Q: What does TASK give for CsK2InCl4 (space group P2/m)?
A: The electron band mass is 1.12 m_0.

Q: What does HSE06 give for Zn2Si2PSb3 (space group C2, no. 5)?
A: The calculated direct band gap is 1.318 eV.

Q: What does SevenNet-l3i5 (machine-learned potential) give for Li2SiS3 (space group Cc)?
A: The atomic volume is 20 Å3/atom.

Task: estimate the r²SCAN result for GaAl3N4 (space group P-43m, no. 215) (at 10 GPa).
Answer: wavenumber of the lowest-lying optical phonon at the Brillouin zone centre (negative if imaginary) 259.1 cm⁻¹, Tr(κL)/3 at 300 K 162.8 W/mK and mean κ_lat of the monoisotopic crystal at T = 300 K 173.3 W/mK